Al17O21N3 [No. 1], copper atom occupying an aluminum lattice site; r2SCAN, against HSE06's band edges; donor energy level below the bottom of the conduction band 4.93 eV; acceptor ionization energy ΔEA from the valence band edge 2.24 eV; depth of the defect's deepest level from the nearer band edge 2.24 eV; defect emission peak energy 2.67 eV; classical energy barrier to non-radiative capture at the defect 1.86 eV
BaSr3Ti4O12 [No. 107], bismuth atom occupying a titanium lattice site; r2SCAN, against HSE06's band edges; donor energy level below the bottom of the conduction band 1.08 eV; acceptor ionization energy ΔEA from the valence band edge 2.26 eV; depth of the defect's deepest level from the nearer band edge 1.08 eV; defect emission peak energy 1.28 eV; classical energy barrier to non-radiative capture at the defect 0.52 eV
GaAl7O12 [No. 148], interstitial cadmium; r2SCAN, against HSE06's band edges; donor energy level below the bottom of the conduction band 2.09 eV; acceptor ionization energy ΔEA from the valence band edge 6.32 eV; depth of the defect's deepest level from the nearer band edge 2.23 eV
SrSbSe2F [No. 129], interstitial sodium; a hydrogen-like model (on r2SCAN+rVV10's band mass) (remark: a hydrogen-like estimate); donor energy level below the bottom of the conduction band 0.00 eV; depth of the defect's deepest level from the nearer band edge 0.00 eV
Sr3CaO4 [No. 221], interstitial manganese; r2SCAN, against HSE06's band edges; donor energy level below the bottom of the conduction band 0.73 eV; acceptor ionization energy ΔEA from the valence band edge 4.81 eV; depth of the defect's deepest level from the nearer band edge 1.54 eV
SiSe2 [No. 14], phosphorus atom occupying a selenium lattice site; r2SCAN+rVV10, against HSE06's band edges; donor energy level below the bottom of the conduction band 2.60 eV; acceptor ionization energy ΔEA from the valence band edge 1.45 eV; depth of the defect's deepest level from the nearer band edge 1.45 eV; defect emission peak energy 1.45 eV; classical energy barrier to non-radiative capture at the defect 1.50 eV
Li2TaNbO6 [No. 146], lithium on the niobium site; r2SCAN, against HSE06's band edges; donor energy level below the bottom of the conduction band 3.41 eV; acceptor ionization energy ΔEA from the valence band edge 1.97 eV; depth of the defect's deepest level from the nearer band edge 1.97 eV
Ag2SnTe2Se [No. 36], interstitial copper; a hydrogen-like model (on r2SCAN+rVV10's band mass) (remark: a hydrogen-like estimate); donor energy level below the bottom of the conduction band 0.01 eV; depth of the defect's deepest level from the nearer band edge 0.01 eV
Sr3GeN3 [R-3], C on N's site; a hydrogen-like model (on r2SCAN+rVV10's band mass) (remark: a hydrogen-like estimate); donor energy level below the bottom of the conduction band 0.06 eV
Bi3ScS6 [R-3], Mn on Sc's site; r2SCAN, against HSE06's band edges; donor energy level below the bottom of the conduction band 1.36 eV; acceptor ionization energy ΔEA from the valence band edge 1.20 eV; depth of the defect's deepest level from the nearer band edge 1.20 eV
GeSiO4 [No. 152], nitrogen atom occupying an oxygen lattice site; r2SCAN, against HSE06's band edges; donor energy level below the bottom of the conduction band 5.12 eV; depth of the deepest energy level introduced by nitrogen 2.92 eV; acceptor ionization energy ΔEA from the valence band edge 3.58 eV
CdI2-type SiS2, phosphorus atom occupying a sulfur lattice site; r2SCAN+rVV10, against HSE06's band edges; donor energy level below the bottom of the conduction band 1.21 eV; acceptor ionization energy ΔEA from the valence band edge 1.27 eV; depth of the defect's deepest level from the nearer band edge 1.01 eV